First-principles data

- InPaGe2O8 [I-4m2]: DFT-r2SCAN mean Bader basin volume (In) 11.1 Å³, mean Bader basin volume (Pa) 14.5 Å³, mean Bader basin volume (Ge) 8.0 Å³, mean Bader basin volume (O) 13.9 Å³
- Cs4Au2Cl [Fdd2]: DFT-r2SCAN mean Bader basin volume (Cs) 48.4 Å³, mean Bader basin volume (Au) 55.1 Å³, mean Bader basin volume (Cl) 41.1 Å³
- Ca2PdZn3Ge4 [P-4m2]: DFT-r2SCAN mean Bader basin volume (Ca) 14.3 Å³, mean Bader basin volume (Pd) 21.3 Å³, mean Bader basin volume (Zn) 16.5 Å³, mean Bader basin volume (Ge) 22.5 Å³
- Mg2InTi3S8 [R-3m]: DFT-r2SCAN mean Bader basin volume (Mg) 6.5 Å³, mean Bader basin volume (In) 15.1 Å³, mean Bader basin volume (Ti) 9.9 Å³, mean Bader basin volume (S) 28.9 Å³
- Zr4BiSbAs2 [P-6m2]: DFT-r2SCAN mean Bader basin volume (Zr) 15.5 Å³, mean Bader basin volume (Bi) 34.2 Å³, mean Bader basin volume (Sb) 32.8 Å³, mean Bader basin volume (As) 26.6 Å³
- BaTaSbO6 [P-31c]: DFT-r2SCAN mean Bader basin volume (Ba) 26.0 Å³, mean Bader basin volume (Ta) 9.2 Å³, mean Bader basin volume (Sb) 9.1 Å³, mean Bader basin volume (O) 16.3 Å³
- HfCu6Si2 [P4/mmm]: DFT-r2SCAN mean Bader basin volume (Hf) 13.9 Å³, mean Bader basin volume (Cu) 12.0 Å³, mean Bader basin volume (Si) 15.1 Å³
- Cs2PoBr2Cl4 [I4/mmm]: r2SCAN+rVV10 mean Bader basin volume (Cs) 37.8 Å³, mean Bader basin volume (Po) 18.9 Å³, mean Bader basin volume (Br) 37.5 Å³, mean Bader basin volume (Cl) 32.9 Å³
- YbPdGa2 [Cmcm]: DFT-r2SCAN mean Bader basin volume (Yb) 15.9 Å³, mean Bader basin volume (Pd) 21.4 Å³, mean Bader basin volume (Ga) 18.1 Å³
- MgPdCuAu [Pmmm]: DFT-r2SCAN mean Bader basin volume (Mg) 5.3 Å³, mean Bader basin volume (Pd) 19.2 Å³, mean Bader basin volume (Cu) 13.2 Å³, mean Bader basin volume (Au) 21.8 Å³
- Sr7Al13 [P-3m1]: DFT-r2SCAN mean Bader basin volume (Sr) 20.5 Å³, mean Bader basin volume (Al) 27.0 Å³
- Mn5Rh6Si [Immm]: DFT-r2SCAN mean Bader basin volume (Mn) 10.3 Å³, mean Bader basin volume (Rh) 17.0 Å³, mean Bader basin volume (Si) 10.7 Å³
- Ag5Zn4Sn [P4/mmm]: DFT-r2SCAN mean Bader basin volume (Ag) 18.3 Å³, mean Bader basin volume (Zn) 13.3 Å³, mean Bader basin volume (Sn) 23.7 Å³
- Sc3CoRu2Sn3 [P-62m]: DFT-r2SCAN mean Bader basin volume (Sc) 10.9 Å³, mean Bader basin volume (Co) 15.8 Å³, mean Bader basin volume (Ru) 24.0 Å³, mean Bader basin volume (Sn) 22.1 Å³
- Lu5Ni2In4 [Pbam]: DFT-r2SCAN mean Bader basin volume (Lu) 16.5 Å³, mean Bader basin volume (Ni) 20.6 Å³, mean Bader basin volume (In) 29.0 Å³
- Ba6TeSe5 [C2/m]: r2SCAN+rVV10 mean Bader basin volume (Ba) 28.8 Å³, mean Bader basin volume (Te) 52.6 Å³, mean Bader basin volume (Se) 44.3 Å³